DFT results

PBEsol ΔSCF on r2SCAN+rVV10 geometries run on uncovered (111) face of CoSi₂ with a terminal silicon–cobalt–silicon trilayer, surface Co atom (bonded to 7 Si, and to Al of the adsorbate; 0.6 Å below the adsorbate-free surface's top heavy atom; one of 3 alike) beside reacted AlEt3 (split into C2H5Al (on Co and Si) and 2 × C2H5 (on Si)), coverage = 0.91/nm2 (remark: its lab check passed, but had no case like this; other products may be lower) finished: XPS chemical shift of Co 2p3/2 from the substrate component = -0.31 eV
PBEsol ΔSCF on r2SCAN+rVV10 geometries run on clean (0001) surface of cobalt, surface Co atom (bonded to H and 9 Co; level with the adsorbate-free surface's top heavy atom; one of 2 alike) beside reacted B2H6 (split into B2H5 (on Co) and H (on Co)), coverage = 1.19/nm2 (remark: its lab check passed, but had no case like this; other products may be lower; about the mean of a spin-split line) finished: XPS chemical shift of Co 2p3/2 from the substrate component = -0.15 eV